Computed values

| crystal | symmetry | system | method | remark | substitution energy E_sub [eV] |
|---|---|---|---|---|---|
| Cu3AsS4 | P-43m | W substituting for As, 1 in 4 | PET-MAD-S 1.6 (machine-learned potential) | - | -1.4 |
| PSbSnZn | I2_12_12_1 | substitutional C impurity at the P site (C_P), 1 in 8 | PBEsol+D3 | doubtful: it includes the strain energy of another functional's geometry | 2.7 |
| Pt4W | C2/m | substitutional Zn impurity at the Pt site (Zn_Pt), 1 in 24 | r2SCAN | - | -0.7 |
| alpha-Pt2Si | - | substitutional Hf impurity at the Pt site (Hf_Pt), 1 in 16 | AM05 | doubtful: it includes the strain energy of another functional's geometry | 0.9 |
| A15 Mo3Si | - | substitutional Ta impurity at the Mo site (Ta_Mo), 1 in 24 | HSE06 | doubtful: it includes the strain energy of another functional's geometry | -0.4 |
| NiPY | P6_3/mmc | substitutional Co impurity at the Ni site (Co_Ni), 1 in 12 | PBEsol | - | 0.5 |
| CuMgO4V | Cmcm | substitutional Cl impurity at the O site (Cl_O) (4-fold site), 1 in 16 | r2SCAN | - | 2.7 |
| BrILi2 | Cm | substitutional Se impurity at the Br site (Se_Br) (site 1 of 2), 1 in 12 | PBEsol | - | 2.9 |